| crystal | symmetry | case | functional | remark | result |
|---|---|---|---|---|---|
| amorphous Ga-Zn oxide (Ga:Zn = 5:1) | - | O atom (bonded to 3 Ga; 3.17 Å from the defect) (the lower in coupling of 2 such) at an O vacancy (charge +2; the missing O was bonded to 3 Ga; nearest metals Ga at 1.9 Å, Ga at 2.8 Å, Ga at 2.9 Å, Ga at 3.1 Å and Ga at 3.6 Å) | LAK on r2SCAN geometries | such values missed their lab check; a learned potential made the glass; includes a lasting rearrangement of the glass | electric quadrupole coupling constant C_Q of the O-17 nucleus 4.24 MHz |
| reaction Co(EtCp)2(g) + 5 CH3OH(g) → Co(s) + 7 C2H4(g) + 5 HCHO(g) | - | - | ωB97M-V with measured sublimation enthalpies | this method missed its lab check | ΔH_rxn(298 K) 6.49 eV |
| amorphous phase of In-Ga-Zn-O with 2:3:1 cation stoichiometry | - | O atom (neighbours Ga at 1.89 Å (which has 4 O), Ga at 1.97 Å (4 O), In at 2.20 Å (5 O); 1.97 Å from the defect) at an O vacancy (charge +2; the missing O was bonded to 1 In and 2 Ga; nearest metals Ga at 2.0 Å, In at 2.0 Å, Ga at 3.0 Å, Ga at 3.1 Å and Ga at 3.5 Å), broadening = 1 eV, energy calibrated to expt. ZnO peak | LAK with a full core hole on r2SCAN geometries | such values missed their lab check; a learned potential made the glass | O K-edge absorption onset at a cross section of 0.25 Mb 531.79 eV; absorption-weighted mean photon energy ⟨E⟩ at the O K edge from 528 to 548 eV 538.42 eV; O K-edge XAS peak position (1st of 4 peaks) 533.0 eV; energy of the 2nd of 4 peaks in the O K-edge XANES 536.7 eV; O K-edge absorption peak energy (3rd of 4 peaks) 539.9 eV; photon energy of the 4th of 4 absorption maxima at the oxygen K edge 543.8 eV |
| acid-assisted hydrolytic rupture of the Si–Cl bond in Si(SiH3)3–Cl (a cluster mimicking halogen-etched silicon) by the H3O⁺ ion in aqueous media | - | 1 extra explicit H2O, 1 M etchant, direct path, no adduct | PBE0-D3(BJ)/SMD//B3LYP-D4 | this method missed its lab check; rough, as its top isn't a saddle; with so few waters the barrier may be far off | effective activation Gibbs energy at 25 °C (maximum rise above the lowest preceding minimum, reactants included) 120.1 kJ mol⁻¹; log10 of the reaction rate per bond in 1/s from the Eyring equation at 25 °C with 1 M etchant -8.2 |
| amorphous indium gallium oxide with an atomic In:Ga ratio of 2:1 | - | In atom (bonded to 5 O; to 6 O without the defect; 3.85 Å from the defect) at an O vacancy with one H 2.8 Å away (charge -1; as H on metal; the missing O was bonded to 2 In and 2 Ga; the metals nearest to the vacant site are In at 1.8 Å, Ga at 1.9 Å, In at 2.2 Å, Ga at 2.5 Å and Ga at 3.6 Å) | r2SCAN | such values missed their lab check, which had only other elements; a learned potential made the glass; metals trap two of the electrons, and in HSE06 such forms are almost never as stable as charge +1; includes a lasting rearrangement of the glass | C_Q (e²qQ/h) of ¹¹⁵In 368 MHz; EFG asymmetry parameter η 0.12 |
| gaseous SeCl(NHtBu) | - | name: (tert-butylamido)chloroselenium | binary-encounter-Bethe (BEB) theory on Hartree-Fock orbitals with an ωB97M-V threshold | this method missed its lab check | maximum of the total ionization cross section σ_ion(E) for electron collisions 19.5 Å² |
| monoclinic HfO2(001) on amorphous SiO2 | - | Hf atom (bonded to 6 O at 2.06 to 2.23 Å; 1.9 Å from the defect's centre; 1.5 Å into the monoclinic HfO2 from the interface) at an O vacancy (charge +1; spin moment 1 μB; 0.7 Å into the monoclinic HfO2 from the interface) in a stack | PBEsol ΔSCF on HSE06 geometries | atoms' shifts narrowly missed their lab check; one small model of the interface; the mean of any spin-split line; the frozen core made Hf's shifts 21% too large in test molecules | Hf 4f binding energy shift with respect to the same atom without the defect 0.45 eV |
| ZnEt2 adsorbed on bare anatase TiO2(001) | - | molecularly adsorbed at 0.78 per nm² | RPBE-D3//r2SCAN+rVV10 | not checked against measurements; the real surface's reconstruction is left out; the surface is metastable, as it has a lower form; at best metastable, as a reacted form is lower in r2SCAN+rVV10; a bond of the surface opens | binding energy to the surface (negative if bound) -1.07 eV |
| bare C54-TiSi2(001) | - | O atom (bonded to C; O-C 1.15 Å; one of 2 alike) of intact adsorbed Mo(CO)6, coverage 0.64 per nm² | RPBE ΔSCF on r2SCAN+rVV10 geometries | not checked against measurements; the thin slab distorts; the surface is metastable, as it has a lower form; at best metastable, as a reacted form is lower; a charge-transfer final state, so the main line may lie higher | core-level shift (CLS) of O 1s, after addition of the surface's pre-adsorption work function, with respect to O bound to C in the free hexacarbonylmolybdenum(0) molecule -3.26 eV |
| hydroxylated monoclinic HfO2(001) surface (7.6 bridging OH/nm²) | - | surface O atom (bonded to 2 Hf, and to Hf of the adsorbate; 0.2 Å below the adsorbate-free surface's top heavy atom) beside the adsorbed product of the step O-H* + (O)2Hf(NMe2)2* → (O)3Hf(NMe2)* + HNMe2 (earlier: Hf(NMe2)4 binds at O-H and loses NMe2 as HNMe2, then the grafted group loses NMe2 as HNMe2 to another O-H), adsorbed at a surface density of 0.95 × 10¹⁴ per cm² | r2SCAN on r2SCAN+rVV10 geometries | the product may have lower forms | ground-state Bader charge of O -1.32 e; final-state Bader charge of O, including the core-hole charge -0.80 e |
| Si vacancy with added H near the interface of SiO2 on Si0.75Ge0.25(001) strained to Si | - | Si0.75Ge0.25 side of interface 1, d = 0.9 Å | HISS | one site in one model; shallow levels aren't counted; the passivant doesn't stay bonded at the defect; the defect moves or rebonds away from this site; includes a wider rearrangement of the stack | charge state with minimum formation energy at the Si0.75Ge0.25 VBM 1 e; q (E_F at Si0.75Ge0.25 CBM) -1 e |
| pristine (0001) facet of alpha-Al2O3 | - | band of the Al-F stretch of F bonded to Al (one mode per cell) at the reacting site after the step MoF6 → MoF5* + F*, cell covering 1.4 square nanometres | rev-vdW-DF2 | the product may have lower forms | mean internuclear distance r of the bonds taking part in the stretch 1.684 angstrom |
| amorphous phase of In-Ga-Zn-O with 2:1:1 cation stoichiometry | - | O atom (neighbours Ga at 1.87 Å (which has 4 O), Ga at 1.88 Å (4 O), Zn at 2.06 Å (4 O), In at 2.35 Å (6 O); 3.94 Å from the defect) at an O vacancy holding one H (charge +1; as H on metal; the missing O was bonded to 1 In and 2 Ga; nearest metals Ga at 1.7 Å, Ga at 2.2 Å, In at 2.3 Å, In at 3.0 Å and Zn at 3.4 Å) | LAK on r2SCAN geometries | such values missed their lab check; a learned potential made the glass | electric quadrupole coupling constant C_Q of the O-17 nucleus -2.57 MHz; EFG asymmetry parameter η 0.56 |
| sixfold-coordinated site on ScF3(100) | - | ligand transfer F* + HCl → Cl* + HF, which hands Cl to a top Sc atom (originally bonded to 6 F), simulation cell with a 1.62 nm² cross-section parallel to the surface | transition-state theory on HSE06-D3(BJ)//r2SCAN+rVV10 | r2SCAN+rVV10 missed its lab check on barriers; a barrierless path may exist; a higher saddle may lie on the way; a lower path may exist; the products lie above the transition state | log10 r (r in s⁻¹ per free site) from the gas phase at 1 Torr, 150 °C 3.9; log10 r (r in s⁻¹ per free site) from the gas phase at 1 Torr, 250 °C 3.5; log10 r (r in s⁻¹ per free site) from the gas phase at 1 Torr, 350 °C 3.3 |
| zinc-blende Si0.5Ge0.5 | - | Co at an interstitial site, an ordered alloy, charge +1, spin 1, about Td symmetry, nucleus: Ge with 4 Si at 2.40 Å, 4.86 Å from the atom with the most spin, mean of 4 alike | HSE06 | the isotropic part lacks core polarization | ⁷³Ge hyperfine principal value A_1 (ordered by increasing magnitude) 1.20 MHz; principal HFCC A(⁷³Ge), intermediate in magnitude 1.20 MHz; germanium-73 hyperfine interaction along the principal axis of strongest coupling 1.36 MHz |
| one added water molecule (whole or as two hydroxyls) in amorphous Ga-Zn oxide (Ga:Zn = 1:1) | - | mean over sites beside voids, Fermi level at the conduction band minimum, against water vapour | HSE06 | a learned potential made the glass; not checked against measurements, and a related check on crystals missed; without dispersion | formation energy, charge 0, as two hydroxyls -0.69 eV; E_form, q = 0, whole-molecule configuration -0.34 eV |
| amorphous In-Ga-Zn oxide (In:Ga:Zn = 1:1:2) | - | O atom (bonded to 1 In, 1 Ga and 2 Zn at 1.82 to 2.12 Å), defect-free, quenched sample 8 | LAK on r2SCAN geometries | such values missed their lab check; a learned potential made the glass | electric quadrupole coupling constant C_Q of the O-17 nucleus -1.51 MHz |
| SiH3N(CH3)2* → N(CH3)2* + SiH3* on Si-terminated Mo3Si(110) with 8.9 preadsorbed Si atoms/nm² | - | 1.35 nm² of surface per periodic cell | rev-vdW-DF2 | this method missed its lab check on clean surfaces' barriers; it binds differently on the clean surface | transition-state destabilisation relative to the clean surface, both energies referenced to the gas (positive = less stable) -0.04 eV |
| a regular As-As bond near the interface of Al2O3 on As-terminated In0.5Ga0.5As(001) | - | 1.2 Å into the In0.5Ga0.5As from interface 1, the upper As-terminated (001) face of In0.5Ga0.5As against Al2O3, total charge 0, reaction: among the atoms of As-As + HCl, a step that breaks As-As and As-H and forms As-As and As-H | RPBE | one path at one site in one model; not checked against measurements | total-energy change from initial to final state -0.73 eV |
| beta-Ga2O3 | - | In substituting for Ga paired with Li substituting for Ga, charge -1, spin 1/2, on the Ga site with 4 O at a mean 1.84 Å and the Ga site with 6 O at a mean 2.00 Å, about C1 symmetry, nucleus: Li with 4 O at 1.83 to 2.00 Å, part of the defect, 2.0 Å from the atom with the most spin | r2SCAN on HSE06 geometries | - | isotropic HFCC of ⁷Li -3.80 MHz; lithium-7 axial hyperfine parameter (A∥ − a_iso)/2 2.52 MHz; nuclear quadrupole coupling constant of lithium-7 -0.20 MHz; spin density integrated over the atom's Voronoi cell -0.003 electrons |
| gaseous Co(MeCp)(C4H6) | - | name: (butadiene)(methylcyclopentadienyl)cobalt | B2GP-PLYP-D3(BJ)//ωB97X-D3(BJ) | not checked against measurements; a ground state's spin is unsure; spin-contaminated | vertical detachment energy of the isomerized anion 1.43 eV |
| H-passivated Si(110) (one H per top Si) with 9.6 per nm² of supplementary H | - | recoil ejection of SiH3 from the surface, SiH3 group with 1 Si–Si back-bond and its Si at 2.44 Å below the outermost atom, launched as a whole with 8.292 eV along the outward normal, 1.25 nm² surface cell, T = 0 K, single trajectory | r2SCAN molecular dynamics | - | largest force drawing SiH3 back toward the surface 1.58 eV/Å; distance risen by the SiH3 when the restoring force peaks 4.61 angstrom; angle between the SiH3 velocity and the surface normal at the moment of escape 33 deg; in-plane COM kinetic energy of the outgoing SiH3 as it escapes the surface 0.77 eV; KE_rot + KE_vib of SiH3 as it clears the surface 0.05 eV; slab kinetic energy as SiH3 clears the surface 2.09 eV |
| short-circuited TiN(111)/Pca2_1-Hf0.5Zr0.5O2(001)/TiN(111) heterostructure with each electrode terminated by its Ti plane | - | 8 cation planes thick, ordered alloy, rock-salt TiN strained to fit the film, single domain, polarization counted from cubic fluorite, with Sn in place of all the outermost cations at its top interface, at the top electrode | LDA on r2SCAN+rVV10 geometries | the same calculation in r2SCAN+rVV10 missed its lab check; an interface reacted; includes any change in the interface's bonding | change in the interfacial barrier E_C − E_F on ferroelectric switching (P away from minus toward the electrode) 0.77 eV |
| monoclinic P21/c Hf0.5Zr0.5O2 co-doped with La (9.38%) and P (9.38%) on the cation sublattice | - | stress-free, Hf13Zr13La3P3O64 SQS supercell, one configuration | r2SCAN | not checked against measurements | ε_∞ (mean) 4.44 |
| amorphous indium zinc oxide with an atomic In:Zn ratio of 5:1 | - | In atom (bonded to 6 O; 2.52 Å from the defect) at interstitial H (charge -1; as a hydroxyl; nearest metals Zn at 2.4 Å, Zn at 2.4 Å, Zn at 2.5 Å, In at 2.5 Å and In at 3.1 Å) | r2SCAN | such values missed their lab check, which had only other elements; a learned potential made the glass; metals trap two of the electrons, and in HSE06 such forms are almost never as stable as charge +1; includes a lasting rearrangement of the glass | C_Q (e²qQ/h) of ¹¹⁵In -151 MHz; EFG asymmetry parameter η 0.51 |
| clean Rh(111) | - | band of the antisymmetric C-H stretch of CH2 bonded to C and Rh (one mode per cell) at the reacting site after the step ZnEt2 → ZnEt* + Et*, cell covering 1.0 square nanometres | r2SCAN+rVV10 | such values missed their lab check in r2SCAN+rVV10; the product may have lower forms | ω_harm 3044 cm^-1; fundamental frequency in the Morse oscillator model 2909 cm^-1; harmonic wavenumber with deuterium substituted for hydrogen 2256 cm^-1 |
| Ti3SiC2 | P63/mmc | Os substituting for Si | optB86b-vdW on r2SCAN geometries | not checked against measurements | dissolution energy of Os with elemental bulk Os and Si as reference states 1.51 eV |
| NaCl-type ZnO with Mn substituting 4.17% of the cations | - | stress-free, Zn46Mn2O48 SQS supercell, one configuration | r2SCAN+rVV10 | - | mean Bader charge on Zn atoms 1.33 e; mean Bader charge on Mn atoms 1.48 e; mean Bader charge on O atoms -1.34 e |
| fluorite CaF2 | - | diffusion of interstitial Cu, path: the lowest for long-range travel, charge +2 | r2SCAN | a rival form or path lies close; not checked against measurements | ΔV_m (> 0 if the migration barrier rises under compression) 11.9 Å^3 |
| TiN | Fm-3m | open step along [11-2] on the Ti-terminated (111) surface, no reconstruction, monolayer-high | r2SCAN+rVV10 on rescaled PBEsol geometries | not checked against measurements; run without spin, though a magnetic state lies lower; the unreconstructed terrace may be unstable against steps; a single point with large forces left, so relaxing it would change the energy; fitted to a few narrow terraces | step-step interaction coefficient A (energy per unit length A/w², terrace width w) 1036 meV Å |
| α-cristobalite SiO2(101) slab bearing 4.9 single silanols (≡Si-OH) per square nanometer of surface | - | band of the Si-O stretch of O bonded to Hf and Si (one mode per cell) at the reacting site before the step O-Hf(C5H5)(OH)2* + H2O → O-Hf(OH)3* + CpH (earlier: HfCp(NMe2)3 binds at O-H and loses NMe2 as HNMe2, then H2O replaces the grafted group's NMe2 with OH, releasing HNMe2 (twice)), cell covering 1.6 square nanometres | PBEsol | such values missed their lab check in r2SCAN+rVV10 | ω_harm 1041 cm^-1 |
| ZnTe | - | Ge substituting for Te, 1×10²⁰ cm⁻³ of defects in the -2 charge state, neglecting phonon-carrier scattering | PBEsol (partly with r2SCAN force constants) + T-matrix and Boltzmann transport | the same calculation in r2SCAN missed its lab check on dopants that give free carriers; the change in the bonds probably reaches beyond the atoms calculated | average defect scattering rate of 0.5 THz phonons from mass contrast alone 0.018 ns⁻¹; average defect scattering rate of 1 THz phonons from mass contrast alone 0.39 ns⁻¹; average defect scattering rate of 1.5 THz phonons from mass contrast alone 4.0 ns⁻¹; average defect scattering rate of 2 THz phonons from mass contrast alone 7.9 ns⁻¹ |